Simulation summary

formula & space group & system & method & lattice constant a [Å] & lattice parameter c [Å] & calculated density [g cm⁻³] & average nearest-neighbor distance [Å] & shortest bond length from P to its first coordination sphere [Å] & maximum first-shell P–neighbour separation r_max [Å] \\
\hline
Al2PAs & P3m1 & +1.2% biaxial strain in the (11-20) plane & GGA-PBEsol & 3.961 & 6.541 & 3.016 & 2.408 & 2.397 & 2.411 \\